Calculated properties

## an O vacancy with added F near the interface of amorphous ZrO2 on amorphous Al2O3, 5.2 Å into the amorphous Al2O3 from interface 1
r²SCAN results
remark: one site in one model; a nearby site is lower; a lower state of another sort isn't counted; a lower structure may be missing; not checked against measurements
fluorine binding energy with respect to interstitial F 5.5 Å into amorphous Al<sub>2</sub>O<sub>3</sub> (positive = bound), Fermi level at the valence-band maximum of amorphous ZrO<sub>2</sub>: 3.98 eV